Formula, Symmetry, Case, Theory, Remark, Result
interstitial-type In defect near the boundary of non-crystalline Al2O3 on non-crystalline InGa3Zn2O8, -, "3.8 Å into the amorphous InGa3Zn2O8 from interface 1, bonded to 5 O at charge +3", r2SCAN meta-GGA, one site in one model; shallow levels aren't counted; includes a wider rearrangement of the stack; the defect moves or rebonds away from this site, stable charge across the gap of amorphous InGa3Zn2O8 3 e
amorphous indium gallium zinc oxide with an atomic ratio of In:Ga:Zn = 1:4:1, -, "Ga atom (bonded to 5 O at 1.82 to 2.27 Å), defect-free, quenched sample 4", LAK on r2SCAN geometries, such values missed their lab check; a learned potential made the glass, quadrupole coupling C_Q of ⁷¹Ga -20.7 MHz
an O vacancy with added NH near the interface of orthorhombic HfO2(100) on amorphous SiO2, -, 0.3 Å into the orthorhombic HfO2 from interface 1, HSE06 hybrid DFT, one site in one model; a metastable level; this method missed its lab check, transition level above valence band of orthorhombic HfO2 (+1/0) 1.14 eV
layered hexagonal (held flat) ZnO with Ca on 8.33% of the cation sites, -, "clamped to the wurtzite phase's (0001) plane at +3% biaxial strain, one quasi-random Zn44Ca4O48 cell", HSE06 on r2SCAN+rVV10 geometries, not checked against measurements, highest filled level relative to the wurtzite film's (aligned at the anions) 0.05 eV; lowest empty level relative to the wurtzite film's (aligned at the anions) 0.34 eV
hexagonal lanthanum oxide, "P-3m1, trigonal", "F on the O site next to a vacancy on the O sublattice, charge -3, spin 1, on the O site with 6 La at a mean 2.73 Å and the O site with 4 La at a mean 2.39 Å, about C1 symmetry, nucleus: La with 6 O at 2.41 to 3.16 Å, 3.75 Å from the atom with the most spin", DD-PBE0 on HSE06 geometries, the ground state is unsure, net spin on the atom (in its Voronoi cell) 0.230 electrons
gaseous MgCp(SMe), -, name: (cyclopentadienyl)(methanethiolato)magnesium, binary-encounter-Bethe (BEB) theory on Hartree-Fock orbitals with an ωB97M-V threshold, this method missed its lab check, peak total electron-impact ionization cross section 20.2 Å²
AlN (aluminum nitride), -, "Fe on the Al site, charge -1, spin 2, about Cs symmetry, nucleus: Al with 4 N at 1.84 to 1.91 Å, 3.13 Å from the atom with the most spin, mean of 2 alike", HSE06 hybrid DFT, the isotropic part lacks core polarization, principal ²⁷Al hyperfine value (smallest in size) 0.80 MHz; principal ²⁷Al hyperfine value (middle in size) 1.09 MHz; principal ²⁷Al hyperfine value (largest in size) 2.73 MHz
p(2×2) asymmetric-dimer phase of bare Ge(100), -, "band of the antisymmetric N-C stretch of CH3 bonded to N (mixed with the rock of CH3 bonded to N; the lower in wavenumber of 2 such; one mode per cell) at the reacting site after the step Hf(NMe2)4 → Hf(NMe2)3* + NMe2*, 1.3 nm² cell", rev-vdW-DF2, the product may have lower forms, harmonic wavenumber 1016 cm-1
ordered Hf0.5Zr0.5O2, "P2_1, monoclinic", "Ba on the Zr site, an ordered alloy", r2SCAN with HSE06 band edges, a further charge may be stable, highest stable charge 0.00 e; lowest stable charge -2 e
reaction Rh(EtCp)(cod)* + O* → Rh(cyclo[CCH2CH2CHCHCH2CH2CH])(EtCp)* + OH* on Rh(100), -, "cod: 1,5-cyclooctadiene", r2SCAN+rVV10//rev-vdW-DF2, "the same calculation in rev-vdW-DF2 missed its lab check; an adsorbed state has a lower form, perhaps behind a barrier", activation barrier from the separately adsorbed reactants 1.30 eV
amorphous In-Ga-Zn oxide (In:Ga:Zn = 5:1:6), -, "O atom (bonded to 2 In and 1 Zn; 2.92 Å from the defect) at an O vacancy (charge +2; the missing O was bonded to 2 In and 1 Ga; nearest metals Ga at 1.8 Å, In at 2.4 Å, In at 2.6 Å, Zn at 3.2 Å and In at 3.5 Å)", r2SCAN meta-GGA, such values missed their lab check; a learned potential made the glass, quadrupole coupling C_Q of ¹⁷O 4.10 MHz; field-gradient asymmetry η 0.79
amorphous InGaZnO4 (cooled at 3 K/ps), -, "O atom (neighbours Ga at 1.80 Å (which has 4 O), Zn at 1.94 Å (4 O), Zn at 1.99 Å (5 O); 3.3 Å from the defect) at an O vacancy (charge 0; the missing O was bonded to 2 In, 1 Ga and 1 Zn; nearest metals Ga at 1.5 Å, Zn at 1.8 Å, In at 2.0 Å, In at 2.5 Å and Zn at 3.3 Å), 1 eV broadening, energy scale calibrated to ZnO's measured peak", LAK with a full core hole on r2SCAN geometries, not checked against measurements; a learned potential made the glass, peak cross-section of the O K-edge absorption (1st of 3 peaks) 0.92 Mb; peak cross-section of the O K-edge absorption (2nd of 3 peaks) 0.98 Mb; peak cross-section of the O K-edge absorption (3rd of 3 peaks) 0.39 Mb